DFT results

r²SCAN run on InGaP2(001)–Sc3RuC4 interface finished: interface energy = -0.34 J/m²
r2SCAN+rVV10 with HSE06 band edges run on In(101)/ZnTiO3(0001) finished: electron barrier = 1.65 eV
r²SCAN run on ZnTe(001)–TaNi2Ga interface finished: interface energy = 0.99 J/m²
r2SCAN with hybrid band edges run on a-Hf0.8Si0.2O2/single-layer WSe2 stack (remark: a learned potential made the glass; this method failed its lab check) finished: electron barrier = 1.474 eV, hole barrier = 3.362 eV
r2SCAN+rVV10 run on orthorhombic Sb2S3(100)/tetragonal InGaP2(100) [zincblende (110)] interface finished: work of separation = 0.39 J/m², shortest distance across = 2.73 Å, interface dipole = -0.41 eV
r2SCAN+rVV10 with HSE06 band edges run on monolayer SnO on In(101) (remark: this method failed a lab check: a barrier's change between two contacts, against spectra) finished: electron barrier = 1.559 eV, hole barrier = 2.429 eV
r2SCAN+rVV10 run on tetragonal NbRu(111)/tetragonal ThOTe(001) interface (remark: this method failed a lab check: work of separation) finished: work of separation = 1.86 J/m²
r2SCAN+rVV10 run on hexagonal WS2(0001)/tetragonal Ga2AsP(112) [zincblende (110)] interface finished: work of separation = 0.26 J/m², shortest distance across = 3.41 Å, interface dipole = 0.03 eV
r²SCAN run on crystalline Zr3Ti in contact with a-HfO2, with 2 interfacial O atoms per nm² (remark: a learned potential made the glass; this method failed its lab check) finished: effective work function = 3.510 eV
r2SCAN+rVV10 run on P63/mmc Tb(0001) on P3m1 CuScS2(11-20) (remark: this method failed a lab check: work of separation) finished: work of separation = 2.01 J/m²
r2SCAN+rVV10 with HSE06 band edges run on CuZn(110)/LiGaO2(010) finished: electron barrier = 1.57 eV
r2SCAN+rVV10 run on orthorhombic PdGe(101)/SiO2(001) (P41212) interface (remark: this method failed a lab check: work of separation) finished: work of separation = 1.44 J/m²